Simulation summary

AlInS3 (space group P63/mmc, No. 194), neutral native In interstitial (In_i), 30 atoms/cell
functional: LDA
max. displacement of host atoms: 1.242 Å

Ge (space group P43212, No. 96), neutral interstitial Cu (Cu_i), 24 atoms/cell
functional: GGA-PBE
max. displacement of host atoms: 0.357 Å

Sn3GeS2Se6 (space group P-3m1), neutral H interstitial, 36-atom cell
functional: PBE+D3(BJ)
max. displacement of host atoms: 0.223 Å

Al3NPAs (space group Imm2, No. 44), neutral native As interstitial (As_i), 30 atoms/cell
functional: r²SCAN
max. displacement of host atoms: 1.119 Å